Computed values

| Formula | System | Functional | Remark | Result |
|---|---|---|---|---|
| HfSSe (S-Hf-Se upward) on HfSe2, AbC CaB stacked heterobilayer | stacking sequence read from the bottom up, capital letters denote anions, lattice-matched by strain | LDA | not checked against measurements; rough, as the gap is nearly or fully closed | bilayer energy minus that of the AbC AbC stacking sequence 75.11 meV per unit cell; interlayer spacing d (between the facing atomic planes) 3.443 Å; electrostatic potential of the top vacuum region relative to the bottom one -78.1 mV |
| parallel heterobilayer of MgBr2 on ZrSe2 with AbC BcA stacking | stacking sequence read from the bottom up, capital letters denote anions, lattice-matched by strain | optB86b-vdW | not checked against measurements; sensitive to the choice of valence shells | bilayer energy minus that of the AbC AbC stacking sequence 12.18 meV per unit cell; interlayer spacing d (between the facing atomic planes) 3.246 Å |